Calculated properties

DFT-PBEsol run on FGeH6P, atomically thin sheet (remark: doubtful) finished: hole mass (harmonic mean over directions) = 4.932 m_e
DFT-PBEsol run on intermetallic Na3Au (Fm-3m) finished: volume = 23.6 Å³ per atom
rev-vdW-DF2 run on SSeZr (P-3m1), external pressure of 2 GPa finished: lattice constant a = 3.668 Å, lattice constant c = 11.60 Å, density = 4.969 g/cm³, mean distance to the nearest neighbour = 2.618 Å, mean distance from the Zr site to its 6 nearest neighbours = 2.618 Å
DFT-PBE run on intermetallic IrNi2Cu (I4/mmm) finished: volume = 12.1 Å³ per atom